DFT results

C dangling bond (backed by three Si, a C adatom over a second-layer C) near the interface of SiO2 on the polar faces of 4H-SiC (model 2), 0.5 Å into the amorphous SiO2 from interface 1, the Si face, (0001), of 4H-SiC against SiO2, total charge 0, reaction: C• + H2 → C-H + H | HISS (remark: one path at one site in one model; the released atom ends up bonded, not free; the same calculation in HSE06 missed its lab check) | Ea,fwd: 0.30 eV | reverse reaction barrier: 3.27 eV | ΔE = E_final − E_initial: -2.96 eV
Si-backed O dangling bond (one Si neighbour) near the SiO2/Si(110) interface, 5.7 Å into the amorphous SiO2 from interface 1, total charge 0, reaction: O-H + H′2 → O-H′ + HH′ | DFT-r2SCAN (remark: one path at one site in one model; the same calculation in HSE06 missed its lab check) | Ea,fwd: 2.73 eV | reverse reaction barrier: 2.73 eV | ΔE = E_final − E_initial: 0.00 eV